DFT results

compound & system & theory & remark & isotropic ¹¹⁵In hyperfine coupling a [MHz] & axial ¹¹⁵In hyperfine coupling b (A∥ = a + 2b) [MHz] \\
\hline
cubic diindium trioxide & (Mg_In–Zr_In) defect complex, charge +1, spin 1/2, on the In site with 6 O at a mean 2.18 Å and the In site with 6 O at a mean 2.19 Å, about C1 symmetry, nucleus: In with 6 O at 2.13 to 2.19 Å, 2.19 Å from the atom with the most spin & r2SCAN on HSE06 geometries & the isotropic part lacks core polarization & -162 & -3.78 \\